First-principles data

formula  system  theory  remark  ¹⁷O NMR quadrupolar coupling parameter C_Q [MHz]  η (EFG)
InGaZnO<sub>4</sub> (amorphous, quench rate = 3 K/ps)  O atom (bonded to 4 In at 2.14 to 2.27 Å), quenched sample no. 1, free of defects  DFT-r2SCAN  such values missed their lab check; a learned potential made the glass; the sign means little, as η is near 1  -2.51  0.99